First-principles data

Task: estimate the r²SCAN result for Sr<sub>3</sub>Ta<sub>2</sub>O<sub>8</sub>(001) (C2/c, no. 15) (outermost layer half a plane of Sr, subsurface O, O, Ta, O, O, Sr, O, O, Ta, O, O, 2 Sr and O).
Answer: position of filled surface states above the valence band edge 0.20 eV and directionally averaged tensile surface stress 0.7 N/m

Q: What does r²SCAN give for SrHf(AsO<sub>4</sub>)<sub>2</sub>(101) (C2/m, no. 12) (outermost layer 2 O, subsurface 2 O and As)?
A: The position of filled surface states above the valence band edge is 0.43 eV and the directionally averaged tensile surface stress is 1.5 N/m.

Task: estimate the r²SCAN result for Sr<sub>3</sub>CuPtO<sub>6</sub>(001) (C2/c, no. 15) (outermost layer half a plane of O, subsurface half a plane of Pt, O, half a plane of O and Sr).
Answer: position of filled surface states above the valence band edge 0.25 eV, depth of empty surface states below the conduction band minimum 0.72 eV and directionally averaged tensile surface stress -0.4 N/m

Q: What does r²SCAN+U give for Ba<sub>2</sub>CoO<sub>4</sub>(101) (Pnma, no. 62) (outermost layer 2 O, subsurface Ba)?
A: The position of filled surface states above the valence band edge is 0.70 eV, the depth of empty surface states below the conduction band minimum is 0.37 eV and the directionally averaged tensile surface stress is 0.2 N/m.

Q: What does r²SCAN give for the (20-1) surface of Ca2CuF8 (C2/m) (ending in F over F and Ca) (remark: The electron affinity lies outside the usual range, so it may be wrong)?
A: The position of filled surface states above the valence band edge is 0.12 eV and the directionally averaged tensile surface stress is 0.9 N/m.

Q: What does r²SCAN+U give for Ba<sub>2</sub>MnO<sub>3</sub>(001) (C2/c, no. 15) (outermost layer O, subsurface Ba)?
A: The position of filled surface states above the valence band edge is 0.40 eV, the depth of empty surface states below the conduction band minimum is 0.43 eV and the directionally averaged tensile surface stress is 0.4 N/m.

Task: estimate the r²SCAN result for CaAgGe<sub>2</sub>O<sub>6</sub>(010) (C2/c, no. 15) (outermost layer 2 O, subsurface Ag).
Answer: position of filled surface states above the valence band edge 0.13 eV and directionally averaged tensile surface stress 0.6 N/m

Task: estimate the r²SCAN result for palmierite-type barium orthovanadate(01-12) (outermost layer O, subsurface Ba).
Answer: position of filled surface states above the valence band edge 0.59 eV and directionally averaged tensile surface stress 1.0 N/m

Q: What does r²SCAN give for the (021) surface of Ca2Ta2O7 (C2/m) (ending in O over O)?
A: The position of filled surface states above the valence band edge is 0.72 eV, the depth of empty surface states below the conduction band minimum is 0.11 eV and the directionally averaged tensile surface stress is 0.2 N/m.

Task: estimate the r²SCAN result for the (1-12) surface of BaSrLaBiO6 (P-1) (ending in O over 2 O and O).
Answer: position of filled surface states above the valence band edge 0.94 eV, depth of empty surface states below the conduction band minimum 0.29 eV and directionally averaged tensile surface stress -0.1 N/m

Q: What does r²SCAN give for K<sub>3</sub>(CO<sub>3</sub>)F(0001) (R-3c, no. 167) (outermost layer half a plane of F, subsurface K<sub>3</sub>CO<sub>3</sub>)?
A: The position of filled surface states above the valence band edge is 0.11 eV, the depth of empty surface states below the conduction band minimum is 0.76 eV and the directionally averaged tensile surface stress is 0.1 N/m.

Q: What does r²SCAN give for BaCa<sub>6</sub>O(PO<sub>4</sub>)<sub>4</sub>(01-12) (R-3m, no. 166) (outermost layer half a plane of BaO, subsurface 2 O)?
A: The position of filled surface states above the valence band edge is 0.83 eV, the depth of empty surface states below the conduction band minimum is 1.08 eV and the directionally averaged tensile surface stress is -0.3 N/m.